Calculated properties

Compound, System, Functional, Result
fourth transition state in the aqueous cleavage of the Ga-O bond of Ga(OH)2(H2O)-OSi(OH)3 (a cluster model of a silicate of Ga) by H2O2 (keeping its O-O bond), "3 further explicit waters, etchant at 1 mol/L, a path on which the metal first binds the new group; at this point: Ga-O breaks", B3LYP-D4/C-PCM, Ga–O_LG distance (LG: leaving group) 2.752 Å; magnitude of the imaginary wavenumber 61 1/cm
Ga(C2H5)(CH3O)2 + CH3OH → Ga(CH3O)3 + C2H6 (gas-phase protonolysis), -, ωB97X-D3(BJ), newly formed Ga–O bond distance in product 1 1.77 Å; Ga–O Mayer bond order in the first product (new bond) 1.11; Hirshfeld partial charge on the Ga atom of the first product 0.69 e; H–C internuclear separation for the new bond in the second-listed product 1.10 Å; Mayer's bond order for the new hydrogen-carbon bond in the second-listed product 0.98
aqueous species GaF2(H2O)–OGa(OH)2(H2O), "initial state, bond at the dash not yet attacked", B3LYP-D4/C-PCM, Ga–O_LG distance (LG: leaving group) 1.897 Å